Compound; Case; Functional; Remark; Theoretical thin-slab band gap including surface states at the transition state [eV]
H:Si(100)-2×1 with both atoms of every dimer singly terminated; reaction Si-H* + Al(iBu)3 → Si-Al(iBu)2* + isobutane (ligand exchange on a hydrogen-ended surface), 1.18 nm² cell; HSE06-D3(BJ)//r2SCAN+rVV10; "crowded by its periodic images; its k-points omit Γ, so the gap may be too wide"; 2.13